RbAg2FeV2O8 (P-3)
functional: r2SCAN+U
field gradient Vzz (Rb): -2.79 ×10²¹ V/m²
field gradient's asymmetry (Rb): 0.00
quadrupole coupling size (Rb): 9.00 MHz
highest NQR line (Rb): 4.50 MHz
field gradient Vzz (Ag): 1.32 ×10²¹ V/m²
field gradient's asymmetry (Ag): 0.01

As5HfSc4 (Immm)
functional: DFT-r2SCAN
field gradient Vzz (Hf): -3.95 ×10²¹ V/m²
field gradient's asymmetry (Hf): 0.79
quadrupole coupling size (Hf): 322 MHz
highest NQR line (Hf): 64.5 MHz

Ba3Cu2HgO10SrTl2 (I4mm)
functional: r2SCAN+U
field gradient Vzz (Sr): 1.17 ×10²¹ V/m²
field gradient's asymmetry (Sr): 0.00
quadrupole coupling size (Sr): 8.65 MHz
highest NQR line (Sr): 1.44 MHz

Sm2SiO4Te (Pbcm)
functional: DFT-r2SCAN
field gradient Vzz (Si): 2.37 ×10²¹ V/m²
field gradient's asymmetry (Si): 0.13
field gradient Vzz (Te): 6.96 ×10²¹ V/m²
field gradient's asymmetry (Te): 0.09

AsF6I2 (C2/m)
functional: r2SCAN+rVV10
field gradient Vzz (As): -1.79 ×10²¹ V/m²
field gradient's asymmetry (As): 0.02
quadrupole coupling size (As): 13.5 MHz
highest NQR line (As): 6.74 MHz
field gradient Vzz (I): -121 ×10²¹ V/m²
field gradient's asymmetry (I): 0.77

AcAlO6Te (P-31c)
functional: DFT-r2SCAN
field gradient Vzz (Al): 0.23 ×10²¹ V/m²
field gradient's asymmetry (Al): 0.00
quadrupole coupling size (Al): 0.801 MHz
highest NQR line (Al): 0.240 MHz
field gradient Vzz (Ac): -32.2 ×10²¹ V/m²
field gradient's asymmetry (Ac): 0.00

Mg2Ag9Al4 (P-3m1)
functional: DFT-r2SCAN
field gradient Vzz (Mg): -0.41 ×10²¹ V/m²
field gradient's asymmetry (Mg): 0.00
quadrupole coupling size (Mg): 1.99 MHz
highest NQR line (Mg): 0.596 MHz

Ca2Co2As2N (C2/m)
functional: DFT-r2SCAN
field gradient Vzz (N): -1.06 ×10²¹ V/m²
field gradient's asymmetry (N): 0.26
quadrupole coupling size (N): 0.523 MHz
highest NQR line (N): 0.427 MHz

Ba2CuO7Si2 (P-42_1m)
functional: DFT-r2SCAN
field gradient Vzz (Ba): -12.3 ×10²¹ V/m²
field gradient's asymmetry (Ba): 0.51
quadrupole coupling size (Ba): 70.4 MHz
highest NQR line (Ba): 36.7 MHz
field gradient Vzz (Cu): -16.7 ×10²¹ V/m²
field gradient's asymmetry (Cu): 0.00

FO2Sb (C2/c)
functional: DFT-r2SCAN
field gradient Vzz (Sb): 37.0 ×10²¹ V/m²
field gradient's asymmetry (Sb): 0.05
quadrupole coupling size (Sb): 486 MHz
highest NQR line (Sb): 146 MHz
field gradient Vzz (O): 14.5 ×10²¹ V/m²
field gradient's asymmetry (O): 0.56

AuCLa2Rh (P4/mmm)
functional: DFT-r2SCAN
field gradient Vzz (La): -26.4 ×10²¹ V/m²
field gradient's asymmetry (La): 0.23
quadrupole coupling size (La): 132 MHz
highest NQR line (La): 28.1 MHz
field gradient Vzz (Rh): -23.9 ×10²¹ V/m²
field gradient's asymmetry (Rh): 0.00

Pd7Al2Si2 (Imm2)
functional: DFT-r2SCAN
field gradient Vzz (Al): 1.80 ×10²¹ V/m²
field gradient's asymmetry (Al): 0.29
quadrupole coupling size (Al): 6.39 MHz
highest NQR line (Al): 1.89 MHz

SbTi6Zn (P-6m2)
functional: DFT-r2SCAN
field gradient Vzz (Zn): 0.45 ×10²¹ V/m²
field gradient's asymmetry (Zn): 0.08
quadrupole coupling size (Zn): 1.32 MHz
highest NQR line (Zn): 0.397 MHz
field gradient Vzz (Sb): -0.09 ×10²¹ V/m²
field gradient's asymmetry (Sb): 0.42

Ti2TeS2 (P21/m)
functional: DFT-r2SCAN
field gradient Vzz (Te): 7.77 ×10²¹ V/m²
field gradient's asymmetry (Te): 0.62

BaP3 (C2/m)
functional: r2SCAN+rVV10
field gradient Vzz (Ba): -2.34 ×10²¹ V/m²
field gradient's asymmetry (Ba): 0.29
quadrupole coupling size (Ba): 13.4 MHz
highest NQR line (Ba): 6.78 MHz

IrNi2Sr2 (Immm)
functional: DFT-r2SCAN
field gradient Vzz (Sr): -6.49 ×10²¹ V/m²
field gradient's asymmetry (Sr): 0.14
quadrupole coupling size (Sr): 47.8 MHz
highest NQR line (Sr): 7.96 MHz
field gradient Vzz (Ni): 3.62 ×10²¹ V/m²
field gradient's asymmetry (Ni): 0.33

Al2V3 (C2/c)
functional: DFT-r2SCAN
field gradient Vzz (Al): 1.03 ×10²¹ V/m²
field gradient's asymmetry (Al): 0.49
quadrupole coupling size (Al): 3.65 MHz
highest NQR line (Al): 1.05 MHz

BeBr4Tl2 (P2_1/m)
functional: r2SCAN+rVV10
field gradient Vzz (Be): 0.073 ×10²¹ V/m²
field gradient's asymmetry (Be): 0.29
quadrupole coupling size (Be): 0.093 MHz
highest NQR line (Be): 0.047 MHz

Ag2BiPuSe4 (P2/m)
functional: DFT-r2SCAN
field gradient Vzz (Bi): -4.97 ×10²¹ V/m²
field gradient's asymmetry (Bi): 0.86
quadrupole coupling size (Bi): 50.7 MHz
highest NQR line (Bi): 7.92 MHz

H2Li2N2Zn (Pbcn)
functional: DFT-r2SCAN
field gradient Vzz (Zn): -3.95 ×10²¹ V/m²
field gradient's asymmetry (Zn): 0.00
quadrupole coupling size (Zn): 11.6 MHz
highest NQR line (Zn): 3.49 MHz
field gradient Vzz (N): 4.95 ×10²¹ V/m²
field gradient's asymmetry (N): 0.99

Fr3P2 (C2/c)
functional: r2SCAN+rVV10
field gradient Vzz (P): 4.48 ×10²¹ V/m²
field gradient's asymmetry (P): 0.14

Co3Ni3V2 (Pmmm)
functional: DFT-r2SCAN
field gradient Vzz (V): 0.17 ×10²¹ V/m²
field gradient's asymmetry (V): 0.14
quadrupole coupling size (V): 0.216 MHz
highest NQR line (V): 0.046 MHz

Pd3Ga2 (I4/mmm)
functional: DFT-r2SCAN
field gradient Vzz (Ga): 0.92 ×10²¹ V/m²
field gradient's asymmetry (Ga): 0.00
quadrupole coupling size (Ga): 3.79 MHz
highest NQR line (Ga): 1.89 MHz

Ag2Au4CaSn (R-3m)
functional: DFT-r2SCAN
field gradient Vzz (Sn): -4.21 ×10²¹ V/m²
field gradient's asymmetry (Sn): 0.00

titanium monoselenide (TiSe) (P2_1/m)
functional: r2SCAN+rVV10
field gradient Vzz (Ti): 0.94 ×10²¹ V/m²
field gradient's asymmetry (Ti): 0.04
quadrupole coupling size (Ti): 5.62 MHz
highest NQR line (Ti): 1.20 MHz
field gradient Vzz (Se): 6.42 ×10²¹ V/m²
field gradient's asymmetry (Se): 0.01

Fe2MnO24P6Sb2 (R-3)
functional: r2SCAN+U
field gradient Vzz (Sb): 1.74 ×10²¹ V/m²
field gradient's asymmetry (Sb): 0.00
quadrupole coupling size (Sb): 22.8 MHz
highest NQR line (Sb): 6.85 MHz
field gradient Vzz (P): -3.31 ×10²¹ V/m²
field gradient's asymmetry (P): 0.56

BaI8TcTl2 (P-1)
functional: r2SCAN+rVV10
field gradient Vzz (Tc): -6.03 ×10²¹ V/m²
field gradient's asymmetry (Tc): 0.91
quadrupole coupling size (Tc): 18.8 MHz
highest NQR line (Tc): 2.91 MHz

As4Ni4V2Zr (Pm)
functional: DFT-r2SCAN
field gradient Vzz (Zr): -4.98 ×10²¹ V/m²
field gradient's asymmetry (Zr): 0.85
quadrupole coupling size (Zr): 21.2 MHz
highest NQR line (Zr): 5.74 MHz

La3MgN (Pmmm)
functional: r2SCAN+rVV10
field gradient Vzz (Mg): 1.26 ×10²¹ V/m²
field gradient's asymmetry (Mg): 0.63
quadrupole coupling size (Mg): 6.04 MHz
highest NQR line (Mg): 1.70 MHz
field gradient Vzz (N): -1.08 ×10²¹ V/m²
field gradient's asymmetry (N): 0.86

I8Li6Pb (Fm-3m)
functional: r2SCAN+rVV10
field gradient Vzz (Li): -0.009 ×10²¹ V/m²
field gradient's asymmetry (Li): 0.83
quadrupole coupling size (Li): 0.0089 MHz
highest NQR line (Li): 0.0049 MHz
field gradient Vzz (Pb): 0.00 ×10²¹ V/m²

AuSnTi (P6_3mc)
functional: DFT-r2SCAN
field gradient Vzz (Ti): -3.93 ×10²¹ V/m²
field gradient's asymmetry (Ti): 0.10
quadrupole coupling size (Ti): 23.5 MHz
highest NQR line (Ti): 5.02 MHz
field gradient Vzz (Sn): 10.0 ×10²¹ V/m²
field gradient's asymmetry (Sn): 0.01

FeGe2PdY (I-4m2)
functional: DFT-r2SCAN
field gradient Vzz (Y): -1.58 ×10²¹ V/m²
field gradient's asymmetry (Y): 0.26
field gradient Vzz (Fe): -3.96 ×10²¹ V/m²
field gradient's asymmetry (Fe): 0.31
field gradient Vzz (Pd): 1.33 ×10²¹ V/m²
field gradient's asymmetry (Pd): 0.35